| formula | case | method | remark | result |
|---|---|---|---|---|
| bare Ag(111) | ordered monolayer of the alcohol C8H18O (R-OH → RO* + ½ H2, R = octyl), 5.56 molecules per nm², 2 per cell | rev-vdW-DF2 | not checked against measurements | reaction energy per molecule relative to the uncoated surface and gas-phase molecules (negative = favorable) -0.32 eV; monolayer formation energy per unit area from the uncoated surface and the gas (negative if favourable) -1.8 eV/nm²; surface work function prior to functionalisation 4.77 eV |
| clean Ir(111) | ordered monolayer of the thiol C6HF5S (R-SH → RS* + ½ H2, R = pentafluorophenyl), coverage 3.14 molecules nm⁻², 2 per surface cell | rev-vdW-DF2 | not checked against measurements; a thicker slab probably binds a little more strongly; a ring has leant over, and binds through its carbons | reaction energy per molecule relative to the uncoated surface and gas-phase molecules (negative = favorable) -1.95 eV; monolayer formation energy per unit area from the uncoated surface and the gas (negative if favourable) -6.1 eV/nm² |
| bare tetragonal SrTiO3(001), SrO-ended | ordered monolayer of the amine C10H6F17N (R-NH2 → RNH2*, R = 1H,1H,2H,2H-perfluorodecyl), coverage 2.2 molecules nm⁻², 2 per surface cell | optB88-vdW on rev-vdW-DF2 geometries | not checked against measurements | reaction energy per molecule relative to the uncoated surface and gas-phase molecules (negative = favorable) -1.85 eV |
| bare MgO(100) | ordered monolayer of the phosphonic acid C4H11O3P (R-PO(OH)2 → RPO3H* + H*, R = butyl, H* on a surface anion), 3.79 molecules per nm², 1 per cell | BEEF-vdW on rev-vdW-DF2 geometries | not checked against measurements | reaction energy per molecule relative to the uncoated surface and gas-phase molecules (negative = favorable) -1.94 eV |
| OH-covered (0001) face of α-Al2O3 bearing 15.3 bridging OH groups per square nanometre | ordered monolayer of the aminosilane C15H36N2Si (O-H* + R-SiMe2(NMe2) → O-SiMe2R* + HNMe2, R = 11-aminoundecyl), coverage 2.04 molecules nm⁻², 2 per surface cell | optB88-vdW on rev-vdW-DF2 geometries | not checked against measurements | reaction energy per molecule relative to the uncoated surface and gas-phase molecules (negative = favorable) -1.55 eV |
| H-terminated Ge(111) (one H per surface Ge atom) | ordered monolayer of the alkyne C8H6 (Ge-H* + R-C≡CH → Ge-CH=CHR*, R = phenyl), coverage 4.81 molecules nm⁻², 2 per surface cell | rev-vdW-DF2 | not checked against measurements | reaction energy per molecule relative to the uncoated surface and gas-phase molecules (negative = favorable) -2.21 eV; monolayer formation energy per unit area from the uncoated surface and the gas (negative if favourable) -10.7 eV/nm² |
| bare La2O3(0001) in its hexagonal polymorph | ordered monolayer of the phosphonic acid C10H6F17O3P (R-PO(OH)2 → RPO3H* + H*, R = 1H,1H,2H,2H-perfluorodecyl, H* on a surface anion), coverage 3.74 molecules nm⁻², 2 per surface cell | optB88-vdW on rev-vdW-DF2 geometries | not checked against measurements; protons moved, so the layer isn't quite the equation's product; includes a rearrangement of the surface | reaction energy per molecule relative to the uncoated surface and gas-phase molecules (negative = favorable) -4.67 eV |
| β-Ga2O3, clean (010) surface | ordered monolayer of the carboxylic acid C9H18O2 (R-COOH → RCOO* + H*, R = octyl, H* on a surface anion), coverage 2.91 molecules nm⁻², 2 per surface cell | optB88-vdW on rev-vdW-DF2 geometries | not checked against measurements; the uncoated surface has a lower, rebuilt form | reaction energy per molecule relative to the uncoated surface and gas-phase molecules (negative = favorable) -3.45 eV |
| hydroxylated rutile SnO2(110), with 4.7 terminal OH and 4.7 bridging OH per nm² | ordered monolayer of the silanetriol C10H7F17O3Si (O-H* + R-Si(OH)3 → O-Si(OH)2R* + H2O, R = 1H,1H,2H,2H-perfluorodecyl), coverage 2.33 molecules nm⁻², 1 per surface cell | optB88-vdW on rev-vdW-DF2 geometries | not checked against measurements; sensitive to the slab's thickness; the silanes aren't cross-linked | reaction energy per molecule relative to the uncoated surface and gas-phase molecules (negative = favorable) -1.67 eV |
| bare monoclinic HfO2(001) substrate | ordered monolayer of the phosphonic acid C11H26NO3P (R-PO(OH)2 → RPO3H* + H*, R = 11-aminoundecyl, H* on a surface anion), coverage 2.53 molecules nm⁻², 2 per surface cell | optB88-vdW on rev-vdW-DF2 geometries | not checked against measurements; the surface may rebuild to a lower form; protons moved, so the layer isn't quite the equation's product; includes a rearrangement of the surface | reaction energy per molecule relative to the uncoated surface and gas-phase molecules (negative = favorable) -5.05 eV |
| unmodified RuAl (110) surface | ordered monolayer of the carboxylic acid C12H25NO2 (R-COOH → RCOO* + ½ H2, R = 11-aminoundecyl), coverage 5.32 molecules nm⁻², 2 per surface cell | BEEF-vdW on rev-vdW-DF2 geometries | not checked against measurements; r2SCAN+rVV10's magnetism here may be an artefact | reaction energy per molecule relative to the uncoated surface and gas-phase molecules (negative = favorable) -1.77 eV; surface work function prior to functionalisation 4.91 eV |
| clean Ta(110) | ordered monolayer of the carboxylic acid C13H26O2 (R-COOH → RCOO* + ½ H2, R = dodecyl), coverage 5.21 molecules nm⁻², 2 per surface cell | optB88-vdW on rev-vdW-DF2 geometries | not checked against measurements; a carboxylate has bent over, and binds through its carbon too | reaction energy per molecule relative to the uncoated surface and gas-phase molecules (negative = favorable) -4.46 eV |
| bare rutile TiO2(110) | ordered monolayer of the phosphonic acid C11H25O4P (R-PO(OH)2 → RPO3H* + H*, R = 11-hydroxyundecyl, H* on a surface anion), 2.61 molecules per nm², 1 per cell | optB88-vdW on rev-vdW-DF2 geometries | not checked against measurements; sensitive to the slab's thickness | reaction energy per molecule relative to the uncoated surface and gas-phase molecules (negative = favorable) -3.98 eV |
| bare Re(0001) | ordered monolayer of the phosphonic acid C6H7O3P (R-PO(OH)2 → RPO3H* + ½ H2, R = phenyl), 5.08 molecules per nm², 2 per cell | r2SCAN+rVV10 on rev-vdW-DF2 geometries | not checked against measurements | reaction energy per molecule relative to the uncoated surface and gas-phase molecules (negative = favorable) -3.04 eV; surface work function prior to functionalisation 5.16 eV |
| clean Al(111) | ordered monolayer of the carboxylic acid C13H26O2 (R-COOH → RCOO* + ½ H2, R = dodecyl), coverage 4.15 molecules nm⁻², 2 per surface cell | rev-vdW-DF2 | not checked against measurements; a thicker slab binds a little more weakly | reaction energy per molecule relative to the uncoated surface and gas-phase molecules (negative = favorable) -2.72 eV; monolayer formation energy per unit area from the uncoated surface and the gas (negative if favourable) -11.3 eV/nm² |
| bare monoclinic ZrO2(001) | ordered monolayer of the alcohol C12H26O (R-OH → RO* + H*, R = dodecyl, H* on a surface anion), 2.48 molecules per nm², 2 per cell | optB88-vdW on rev-vdW-DF2 geometries | not checked against measurements; the surface may rebuild to a lower form; includes a rearrangement of the surface | reaction energy per molecule relative to the uncoated surface and gas-phase molecules (negative = favorable) -3.27 eV |
| unmodified GaN (10-10) surface | ordered monolayer of the carboxylic acid C12H25NO2 (R-COOH → RCOO* + H*, R = 11-aminoundecyl, H* on a surface anion), coverage 2.43 molecules nm⁻², 2 per surface cell | optB88-vdW on rev-vdW-DF2 geometries | not checked against measurements | reaction energy per molecule relative to the uncoated surface and gas-phase molecules (negative = favorable) -4.75 eV |
| bare Au(111) | ordered monolayer of the thiol C6H5F9S (R-SH → RS* + ½ H2, R = 1H,1H,2H,2H-perfluorohexyl), 2.29 molecules per nm², 1 per cell | optB88-vdW on rev-vdW-DF2 geometries | not checked against measurements; without the metal adatoms that real thiolates bind; without the herringbone reconstruction | reaction energy per molecule relative to the uncoated surface and gas-phase molecules (negative = favorable) -1.28 eV |
| bare AlN(10-10) | ordered monolayer of the alcohol C10H5F17O (R-OH → RO* + H*, R = 1H,1H,2H,2H-perfluorodecyl, H* on a surface anion), 3.24 molecules per nm², 1 per cell | r2SCAN+rVV10 on rev-vdW-DF2 geometries | not checked against measurements | reaction energy per molecule relative to the uncoated surface and gas-phase molecules (negative = favorable) -4.16 eV |
| clean Ti(0001) | ordered monolayer of the thiol C10H5F17S (R-SH → RS* + ½ H2, R = 1H,1H,2H,2H-perfluorodecyl), coverage 2.25 molecules nm⁻², 1 per surface cell | BEEF-vdW on rev-vdW-DF2 geometries | not checked against measurements; r2SCAN+rVV10's magnetism here may be an artefact; without spin, though the layer may be magnetic | reaction energy per molecule relative to the uncoated surface and gas-phase molecules (negative = favorable) -3.48 eV |
| bare wurtzite ZnO(10-10) | ordered monolayer of the thiol C11H22S (R-SH → RS* + H*, R = undec-10-enyl, H* on a surface anion), 3.98 molecules per nm², 2 per cell | r2SCAN+rVV10 on rev-vdW-DF2 geometries | not checked against measurements | reaction energy per molecule relative to the uncoated surface and gas-phase molecules (negative = favorable) -2.81 eV |
| 4H-SiC(0001), with one OH on each top Si atom | ordered monolayer of the silanetriol C11H26O3Si (O-H* + R-Si(OH)3 → O-Si(OH)2R* + H2O, R = undecyl), 4.07 molecules per nm², 1 per cell | r2SCAN+rVV10 on rev-vdW-DF2 geometries | not checked against measurements; on the hexagonally stacked one of this polytype's two terraces; the silanes aren't cross-linked | reaction energy per molecule relative to the uncoated surface and gas-phase molecules (negative = favorable) -1.33 eV |
| H-terminated Si(111) (one H per surface Si atom) | ordered monolayer of the alkene C8H3F5 (Si-H* + R-CH=CH2 → Si-CH2CH2R*, R = pentafluorophenyl), coverage 2.61 molecules nm⁻², 1 per surface cell | r2SCAN+rVV10 on rev-vdW-DF2 geometries | not checked against measurements | reaction energy per molecule relative to the uncoated surface and gas-phase molecules (negative = favorable) -1.72 eV |
| unmodified TiC (100) surface | ordered monolayer of the thiol C18H38S (R-SH → RS* + ½ H2, R = octadecyl), coverage 4.29 molecules nm⁻², 2 per surface cell | rev-vdW-DF2 | not checked against measurements | reaction energy per molecule relative to the uncoated surface and gas-phase molecules (negative = favorable) -2.17 eV; monolayer formation energy per unit area from the uncoated surface and the gas (negative if favourable) -9.3 eV/nm²; surface work function prior to functionalisation 4.73 eV |